When KTaSi₂O₇ in P4bm is calculated with HSE06 hybrid DFT, the calculated energy band gap is 5.77 eV.
When Cu₃GaTe₄ in Pmn2₁ is calculated with r2SCAN meta-GGA, the rigidity modulus is 16 GPa and the elastic modulus (E) is 45 GPa.